PBE+D3(BJ) run on Janus PtSSe (P3m1), sheet, 1 layer finished: cleavage energy Ecl = 0.65 J/m^2
vdW-DF2 run on Li2TaNbO6 (R3) finished: maximum zone-centre phonon frequency ω_max of the modelled cell = 841.1 1/cm, LiTaO3–LiNbO3 mixing energy (R3c endmembers as reference) = 1.878 meV/atom
PBEsol run on CdHgSTe (R3m) finished: calculated HOMO-LUMO energy gap ΔEHL = 0.000 eV, calculated maximum bandgap in the neighbourhood of the Fermi energy = 0.298 eV
PBE run on ScTiCo4 (F-43m) finished: cell length a = 6.769 Å
PBEsol run on TiSSe, 2D form finished: cell length a = 3.413 Å, ⟨dNN⟩ = 2.442 Å, separation of the outermost nuclei along the surface normal = 2.971 Å, average distance d_avg from Ti to the 6 nearest atoms = 2.470 Å
PBE run on NaPt3B (P6/mmm) finished: average DOS within approximately ±0.4 eV of the Fermi level = 0.295 states/eV per atom
PBEsol run on ScPtIn (P31m) finished: cell length a = 7.560 Å, unit-cell parameter c = 3.446 Å
rev-vdW-DF2 run on SnSb2S2Te2 (R3m) finished: calculated maximum bandgap in the neighbourhood of the Fermi energy = 0.257 eV, calculated HOMO-LUMO energy gap ΔEHL = 0.257 eV